WC predicts that LaPtPb2Si (space group I4mm) has a calculated Eg of 0.0 eV.
LC-ωPBE gives YLuTa2N4O2 (space group Fmm2) (lattice fixed to that of LaLuTa2N4O2) a calculated Eg of 6.7 eV.